crystal	case	functional	remark	CBM depth below vacuum [eV]
BiSbS3	sheet, +1.5% uniaxial strain in its plane, at right angles to a shortest lattice vector	HSE06@PBE	doubtful	5.1
BiSbTe3	freestanding sheet, strained -1% along both in-plane axes	PBE0@PBE	doubtful	3.6
SnPt2Se6	sheet, on the lattice of SnPt2S6	hybrid DFT (HSE06)	-	4.3
Pt2SnS2Te3Se	freestanding sheet, +1.2% uniaxial strain along the shortest lattice vector	vdW-DF-cx	doubtful	4.2
ZrHfS4	freestanding sheet, strained +3% along both in-plane axes	hybrid DFT (HSE06)	-	4.8
Bi2As2SeTe5	freestanding sheet	optB86b-vdW	doubtful	4.4
TiHf2S6	sheet	PW91	-	5.5
GeSc2Te4	freestanding sheet	PW91	-	4.5